First-principles data

With DFT (PBEsol), we obtain for the Mo-Rh-Ni compound Mo2RhNi [Pmmm, #47] an average DOS within approximately ±0.2 eV of the Fermi level of 0.783 states/eV per atom, a mean Fermi velocity ⟨v_F⟩ of 3.502 10⁵ m/s, a Hill-averaged shear modulus G_H of 130.6 GPa, an isotropic Young's modulus in the Voigt–Reuss–Hill (VRH) scheme of 339.0 GPa, a Poisson's ratio (Voigt–Reuss–Hill average) of 0.298 and a polycrystalline longitudinal sound velocity of 6.466 km/s.
With r²SCAN+D3(BJ), we obtain for a nanosheet of SbSe2 [R-3m, #166] (4-layer-thick film) an average DOS within approximately ±0.2 eV of the Fermi level of 0.627 states/eV per atom.